Simulation summary

We ran DFT-r2SCAN on La₂ZrPt₄Ge₃ (lanthanum zirconium platinum germanide) in P4̄m2 and found that its calculated band gap is 0.00 eV.
When NiZrTeO₆ in P3̄1c is calculated with DFT-HSE06, the calculated band gap is 4.31 eV.
When Rb₂KLiTe₂ (rubidium potassium lithium telluride) in Ibam is calculated with DFT-HSE06, the calculated band gap is 2.85 eV.
We ran DFT-HSE06 on RhGeF₆ in P1̄ and found that its calculated band gap is 3.26 eV.